Calculated properties

formula; space group; method; result
FeSb2O4; P42/m; r2SCAN+U; "closest Sb–O contact distance 1.92 angstrom; closest Fe–O contact distance 2.05 angstrom"
Y₄GePTe₂; P2/m; r2SCAN+rVV10; resistivity–mean free path product along the worst axis 35.5 ×10⁻¹⁶ Ω m²
Pt₆Ga₈Al; R3̄; r²SCAN; "unscreened plasma frequency 5.06 eV; r.m.s. Fermi speed 8.56 ×10⁵ m/s; bulk resistivity × electron mean free path 18.1 ×10⁻¹⁶ Ω m²; ħω_p,min 4.05 eV; largest principal value of ω_p 5.49 eV; electrical resistivity times electron mean free path (ρ·λ) for transport along the best axis 15.7 ×10⁻¹⁶ Ω m²"
KTiS₂; R3m; r²SCAN; "potassium electric field gradient (V_zz) -4.02 ×10²¹ V/m²; EFG asymmetry parameter η at the K site 0.00; K quadrupolar coupling magnitude 5.87 MHz; highest NQR transition frequency for K 2.93 MHz; titanium electric field gradient (V_zz) -1.10 ×10²¹ V/m²; EFG asymmetry parameter η at the Ti site 0.00"
La₂FeAgN; P4/mmm; r²SCAN; mean ε2 over 800–2500 nm (interband only, no Drude term) 28
Mg₅Ag₄Ga; P4/mmm; r²SCAN; "G 25.5 GPa; tensile modulus 68.0 GPa; transverse contraction ratio 0.33; mass density 5.70 g/cm3; bulk modulus B 66.9 GPa; A^U 5.5"
AgBiSnTe₃; P2₁/m; r2SCAN+rVV10; "energy above the ground-state hull 58 meV/atom; E_coh per atom 2.96 eV per atom; mass density 7.35 g/cm3; E_form (SOC) -0.136 eV per atom"
LiCeIBr₄; C2/m; r2SCAN+rVV10; "closest Li–Br contact distance 2.60 angstrom; closest Ce–Br contact distance 2.70 angstrom; closest Ce–I contact distance 3.09 angstrom"
EuFeP₂O₇; P1̄; HSE; calculated direct band gap 2.26 eV
Zr₂Mn₃Ni; R3̄m; r²SCAN; "R(450 nm) 52 %; R(550 nm) 56 %; R(633 nm) 55 %; R(650 nm) 56 %"
MnPd2Sn4; R-3m; r²SCAN; calculated E_g 0.00 eV
Na2MnSn2S6; C2/m; r²SCAN; "sodium electric field gradient (V_zz) -0.38 ×10²¹ V/m²; EFG asymmetry parameter η at the Na site 0.33; Na quadrupolar coupling magnitude 0.957 MHz; highest NQR transition frequency for Na 0.487 MHz; manganese electric field gradient (V_zz) -1.69 ×10²¹ V/m²; EFG asymmetry parameter η at the Mn site 0.01"
KGaH₂; Pnma; r²SCAN; "closest Ga–H contact distance 1.64 angstrom; closest K–H contact distance 2.81 angstrom"
CaMg₃Pd; Pnma; r²SCAN; "real permittivity ε′ at 633 nm -16; Im(ε) at 633 nm 5.9"
K₃GdF₆; P2₁/c; r²SCAN; bulk modulus B 33 GPa
Cu₃ZnF₇; R3m; r2SCAN+U; volume per atom 13.9 Å³/atom